1. a-Ta₂O₅ with a surface OH coverage of 4.7 per nm², reaction O-H* + Hf(NMe2)4 → O-Hf(NMe2)3* + HNMe2 (Hf(NMe2)4 = tetrakis(dimethylamido)hafnium) at a full inhibitor layer of acetylacetone (enol) (bound by Hacac + OH* → C5H7O2* + H2O; 3.1 per nm²), lateral cell area 1.27 nm², under 10 Pa of gas: transition-state theory on rev-vdW-DF2//r2SCAN+rVV10 (remark: not checked against measurements; from a constrained structure, not a true saddle; one patch of a glass that a learned potential made; the slab has a lower form; with estimated vibrations) activation energy for reaction out of the adsorbed state from the Arrhenius equation at 250 °C 0.70 eV, log k (base 10, k in s⁻¹) for the surface reaction from the adsorbed state at 250 °C 1.7, log10 of the backward rate constant (s⁻¹) at 250 °C 5.4, log10 of the reactive sticking coefficient at 250 °C -11.4
2. H₃PO₄-assisted Si-N hydrolysis step in aqueous etching of SiCN (modeled by the Si(NH₂)₃-N(CH₃)₂ cluster), extra explicit waters: 3, etchant: 1 M, mechanism: associative: ωB97M-V/SMD//B3LYP-D4 (remark: this method missed its lab check) electronic energy change from the isolated reactants to intermediate 3 (adduct) -198.4 kJ/mol, E_el(TS4, Si–O cleavage) − E_el(separated reactants) -139.7 kJ/mol, electronic energy of the fourth intermediate (an adduct) with respect to the isolated reactants -179.3 kJ/mol, electronic energy of the fifth transition state relative to the separated reactants (H transfer) -154.1 kJ/mol, relative electronic energy of adduct IM5 (separated reactants as zero) -172.1 kJ/mol, electronic energy of the sixth transition state relative to the separated reactants (Si-N breaks) -119.8 kJ/mol